{"compound": "alpha-aluminum(III) oxide", "system": "N–Si complex (N_O–Si_Al), charge +1, spin 1/2, about C1 symmetry, nucleus: Al with 5 O at 1.82 to 1.99 Å and 1 N at 2.16 Å, 2.16 Å from the atom with the most spin", "method": "r2SCAN on HSE06 geometries", "e²qQ/h of ²⁷Al [MHz]": 3.70, "Voronoi atomic spin population ρ [electrons]": 0.013}
{"compound": "wurtzite AlN", "space_group": "P63mc", "system": "Ge on Al's site next to S on N's site, charge -1, spin 1/2, about Cs symmetry, nucleus: Al with 4 N at 1.86 to 1.91 Å, 3.18 Å from the atom with the most spin, mean of 2 alike", "method": "PBEsol on HSE06 geometries", "e²qQ/h of ²⁷Al [MHz]": -3.15, "Voronoi atomic spin population ρ [electrons]": 0.007}